Calculated properties

At the r2SCAN+D3(BJ) level, 4Hb-tantalum disulphide (P63/mmc, #194) (-0.5% (0001) biaxial strain) shows a cell parameter a of 3.325 Å, a c lattice constant of 23.80 Å, a density ρ of 7.144 g/cc, an average distance from each atom to its closest neighbor of 2.460 Å, a shortest S–neighbor distance in the first coordination shell of 2.456 Å and a maximum distance from S to its first-shell neighbors of 2.465 Å. When unstrained TaS2 (4Hb, P63/mmc) is measured, a = 3.332, c = 23.62 Å. When unstrained TaS2 (trigonal) is measured, the density is 7.1 g/cm³ (powder, pyknometric).

At the r2SCAN level, Al1 Au2 Mg1 (P4/mmm, #123) shows a cell parameter a of 4.455 Å, a c lattice constant of 3.343 Å, a density ρ of 11.14 g/cc and an average distance from each atom to its closest neighbor of 2.785 Å.

According to r2SCAN, Cd3 Mg3 Se5 Te1 (P3m1, #156) has a cell parameter a of 4.332 Å, a c lattice constant of 21.10 Å, a density ρ of 4.516 g/cc and an average distance from each atom to its closest neighbor of 2.620 Å.

At the r2SCAN level, MgZnIn4O8 (F-43m) (-1.5% uniaxial strain along [111]) shows a cell parameter a of 8.917 Å, a density ρ of 6.344 g/cc, an average distance from each atom to its closest neighbor of 2.064 Å, a shortest O–neighbor distance in the first coordination shell of 2.008 Å, a maximum distance from O to its first-shell neighbors of 2.183 Å and a mean strain normal to the load axis of 0.437 %.

At the r2SCAN level, H6 Os1 Th1 (R-3m, #166) shows a cell parameter a of 4.545 Å, a c lattice constant of 11.63 Å, a density ρ of 10.25 g/cc, an average distance from each atom to its closest neighbor of 1.785 Å, a shortest Os–neighbor distance in the first coordination shell of 1.683 Å and a maximum distance from Os to its first-shell neighbors of 1.683 Å.

At the r2SCAN level, Ge2 Mg1 Sr1 Zn2 (C2/m, #12) shows a cell parameter a of 7.385 Å, a cell parameter along the b axis of 4.277 Å, a c lattice constant of 7.901 Å, a density ρ of 5.163 g/cc, an average distance from each atom to its closest neighbor of 2.680 Å and an average bond length from Sr to its 14 closest atoms of 3.453 Å.

At the r2SCAN level, HfIrCu (Cmcm) (-1.6% biaxial strain in the (010) plane) shows a cell parameter a of 4.127 Å, a cell parameter along the b axis of 9.261 Å, a c lattice constant of 4.977 Å, a density ρ of 15.16 g/cc, an average distance from each atom to its closest neighbor of 2.589 Å and a shortest Ir–neighbor distance in the first coordination shell of 2.580 Å.

At the HSE06 level, H1 Lu1 O1 (R-3m, #166) shows a cell parameter a of 3.683 Å, a c lattice constant of 18.10 Å, a density ρ of 8.996 g/cc, an average distance from each atom to its closest neighbor of 2.202 Å and an average bond length from H to its 10 closest atoms of 2.448 Å.